First-principles data

| Compound | Symmetry | System | Theory | Remark | Result |
|---|---|---|---|---|---|
| Co3Ga2 | P4/mmm | - | PBEsol | without LO-TO splitting | highest-frequency Γ mode without LO–TO splitting 274 1/cm |
| Fe2GePY(100) slab | I4mm | t_film = 7.7 Å | PBEsol | - | total magnetic moment per atom 0.32 μB/atom |
| Mg4AgIn5 | P4/mmm | (110) surface, 4.5 Å film | HSE06 | doubtful | electronic density of states near the Fermi level (within about 0.2 eV) 0.399 states/eV per atom |
| AsGa3NP | Imm2 | - | PBEsol | - | heat of formation -0.22 eV per atom |
| N6ScZr5(010) slab | C2/m | t_film = 9.6 Å | HSE06 | - | work function φ 2.36 eV |
| Ag3In3Mg(0001) slab | R-3 | t_film = 11.1 Å | PBEsol | doubtful | electronic density of states near the Fermi level (within about 0.2 eV) 0.365 states/eV per atom |
| Al3Ni13 | Amm2 | Zn(Al) center (next to 2 Al and 10 Ni), 1/6 substitution | PBEsol | - | a-axis length 5.055 Å; lattice parameter b 8.025 Å; lattice parameter c 8.540 Å; mean distance between the dopant and its 12 nearest neighbours 2.506 Å; volume change per atom -0.097 % |
| Hf3Zr4TiN8 | R-3m | B substituting for N (next to 3 Hf and 3 Zr), 1 in 16 | PBEsol | - | electronic density of states near the Fermi level (within about 0.4 eV) 0.328 states/eV per atom |